Calculated properties

With DFT (LDA), we obtain for Al2Sn2Se3S (Fmm2) (-4.5% uniaxial strain along [010]) a volume per atom of 24 Å3/atom.

With WC, we obtain for the calcium tantalum oxide Ca<sub>3</sub>Ta<sub>2</sub>O<sub>8</sub> (R-3m, rhombohedral) a volume per atom of 14 Å3/atom.